Simulation summary

Calculations on the Ag_{Ni} defect in Al₄MnNi₂ (space group R3̄m) (1-in-8 replacement) with DFT (LDA) (remark: doubtful: it includes the strain energy of another functional's geometry) yield a ΔE_sub of 1.40 eV.

Calculations on the (110) surface of TiVAl2 (space group P4/mmm) (9.6 Å film) with WC yield a work function φ of 4.17 eV.

With DFT-HSE06, we obtain for the (100) surface of GeRu₂Ta (space group I4/mmm) (film thickness 6.2 Å) a calculated band gap Eg of 0.00 eV.

Calculations on an ultrathin sheet of Ga₄SSe₃ (space group Pmc2₁) (thickness of 2 layers) with r2SCAN-L (remark: doubtful) yield an electron affinity χ of 3.82 eV.

With HISS, we obtain for W2Si10C11N (space group P1) a density of states within about 0.4 eV of the Fermi energy of 0.190 states/eV per atom.

With DFT-r2SCAN, we obtain for the neutral Hᵢ defect in FeGa₃Mg₂ (space group P6₃/mmc) (36-atom supercell) a density of states within about 0.4 eV of the Fermi energy of 0.348 states/eV per atom, a spin polarisation near the Fermi level of -32.42 %, a net spin magnetisation per cell of 11.01 Bohr magnetons and a maximum local spin moment of 2.297 Bohr magnetons.

With MACE-MPA-0 (machine-learned potential), we obtain for GaInLa₆Mn₂S₁₄ (space group P3) (remark: not the ground state) a bulk modulus of 47 GPa.

With DFT-r2SCAN, we obtain for the (010) surface of Cd5ZnO6 (space group C2/m) (14.7 Å film) a work function φ of 4.72 eV.

With DFT-PBEsol, we obtain for the (0001) surface of Ir₃PtRh₃ (space group R3̄) (film thickness 8.8 Å) a surface energy γ of 2.42 J/m².

With DFT-r2SCAN, we obtain for the (101) surface of AlRu₅Ti₄ (space group P4/mmm) (film thickness 8.9 Å) a surface energy γ of 3.10 J/m².

Calculations on the neutral Zn_{Mg} defect (site 1 of 3) in Mg₅O₆Zn (space group P4/mmm) (48-atom supercell) with DFT-r2SCAN yield a calculated largest Eg near the Fermi energy of 3.467 eV and a calculated energy gap between occupied and unoccupied states of 3.467 eV.

Calculations on Pb substituting for Al (site 2 of 2) in SrAl2Te4 (space group P4/nbm) (1 in 8) with WC (remark: doubtful: it includes the strain energy of another functional's geometry) yield a ΔE_sub of 1.39 eV.

Calculations on CsFS₂Th (space group P2₁/m) with DFT-r2SCAN yield a calculated band gap Eg of 3.42 eV.

With DFT (LDA), we obtain for Sc2FeAg (space group P4/mmm) a density of states within about 0.2 eV of the Fermi energy of 0.543 states/eV per atom, an average band velocity magnitude at EF of 4.409 10⁵ m/s, a Voigt–Reuss–Hill shear modulus of 42.62 GPa, an aggregate Young's modulus Y (VRH) of 113.7 GPa, an elastic constant C11 of 208.4 GPa and an elastic constant C12 of 59.05 GPa.

Calculations on Rh substituting for V in B-V2O5 (space group C2/c) (1 in 8) with DFT-r2SCAN yield a net spin magnetisation per cell of 2 Bohr magnetons and a maximum local spin moment of 0.771 Bohr magnetons.

Calculations on the Au_{Cu} defect in AlCuGa₂Sr (space group I4̄m2) (1-in-5 replacement) with DFT-r2SCAN yield a unit cell dimension a of 4.262 Å, a c of 10.96 Å, a doped-site bond distance d_avg, averaged over the 4 nearest neighbours of 2.663 Å and a relative change in volume per atom of 1.019 %.

With DFT-PBEsol, we obtain for PtCo4Ni3 (space group Pmm2) a total magnetic moment per atom of 1.13 μB/atom.

Calculations on the neutral V_{Zn} defect (next to 4 Ir and 6 Zn) in CaIr₄Zn₈ (space group I4/mmm) (26-site supercell, all Δμ = 0 relative to the elemental phases) with PET-OMAD-S (machine-learned potential) yield a defect formation energy of 1.87 eV.

Calculations on α-PbO2-type O₂Sn (space group Pbcn) with TPSS (remark: doubtful) yield a directional harmonic mean hole mass ⟨1/mh*⟩⁻¹ of 2.195 m_0.

With DFT-PBEsol, we obtain for the Sn_{Ga} defect (site 1 of 4) in As₅Ga₄In₂Sb (space group Pm) (1-in-8 replacement) (remark: doubtful) a ΔE_sub of 0.69 eV.

Calculations on the W_{Mo} defect in D019 Co₃Mo (1-in-6 replacement) with DFT-r2SCAN yield a unit cell dimension a of 5.048 Å, a c of 4.113 Å, a doped-site bond distance d_avg, averaged over the 12 nearest neighbours of 2.532 Å and a relative change in volume per atom of 0.036 %.

With DFT-r2SCAN, we obtain for the (010) surface of Ge₄Pt₂Rh (space group C2/m) (film thickness 6.7 Å) a work function φ of 4.49 eV.

Calculations on the neutral V_{Zr} defect (site 2 of 2) in N₆NbTi₃Zr₂ (space group Pm) (24-atom supercell) with DFT-r2SCAN yield a density of states within about 0.4 eV of the Fermi energy of 0.352 states/eV per atom.

With DFT-PBEsol, we obtain for the (110) surface of AlOs (space group Pm3̄m) (film thickness 10.6 Å) a work function φ of 5.01 eV.